Computed values

formula  symmetry  theory  remark  result
Mn3Sn  P63/mmc  PBEsol  doubtful  electronic density of states near the Fermi level (within about 0.2 eV) 0.961 states/eV per atom; spin polarization P close to the Fermi level 19.12 %
NiCo3SiGe  Pm, no. 6  MACE-MPA-0 (machine-learned potential)  -  transverse sound velocity v_t of the polycrystalline aggregate 3.151 km s⁻¹; Debye temperature (elastic) 470.6 K